{"compound": "tetragonal TaWRh3Co3", "space_group": "P-4m2", "method": "SevenNet-0 (machine-learned potential)", "GH [GPa]": 54.70, "E_VRH [GPa]": 151.4, "c11 [GPa]": 256.0, "c12 [GPa]": 196.9, "c13 [GPa]": 187.0, "c33 [GPa]": 301.6}
{"compound": "rhombohedral AlGaZnO4", "space_group": "R3m", "method": "PBEsol+D3(BJ)", "volume [Å^3/atom]": 10.2}
{"compound": "tetragonal CuGeO2", "space_group": "P4/nmm", "system": "7.5 GPa", "method": "PBE", "ΔV/V [%]": -7.999}
{"compound": "monoclinic ordered GaP0.5As0.25Sb0.25", "space_group": "Pm", "method": "r2SCAN", "remark": "without LO-TO splitting", "ω_max(Γ) [cm-1]": 355}
{"compound": "triclinic FeC2N2S2", "space_group": "P-1", "system": "(001) in-plane biaxial strain of -0.8%", "method": "rVV10", "magnetic moment per atom [μB/atom]": 0.00}
{"compound": "monoclinic ordered Sc0.8In0.2N", "space_group": "C2/m", "system": "(001) in-plane biaxial strain of +0.8%", "method": "PBE", "lattice parameter a [Å]": 10.75, "length of lattice vector b [Å]": 3.256, "unit-cell parameter c [Å]": 7.880, "ρ_calc [g/cm^3]": 5.059, "average nearest-neighbor distance ⟨dNN⟩ [Å]": 2.235, "smallest first-neighbour distance of nitrogen [Å]": 2.208}
{"compound": "rhombohedral Y2Sc2GaN5", "space_group": "R3m", "method": "PBEsol", "directional harmonic mean hole mass ⟨1/mh*⟩⁻¹ [mₑ]": 0.557}
{"compound": "CSe2", "space_group": "Ima2", "method": "PBEsol", "enthalpy of formation [eV/atom]": 0.78}
{"compound": "Cd5S4Se", "space_group": "R3m", "system": "at 4 GPa", "method": "Stillinger-Weber (force field)", "volume [Å^3/atom]": 23.9}
{"compound": "orthorhombic Zr2VW3", "space_group": "Cmmm", "method": "PBE", "volume [Å^3/atom]": 17.2}
{"compound": "GaYN2", "space_group": "P3m1", "method": "r2SCAN", "volume [Å^3/atom]": 14.8}
{"compound": "wurtzite BeSe", "method": "LDA", "volume [Å^3/atom]": 16.5}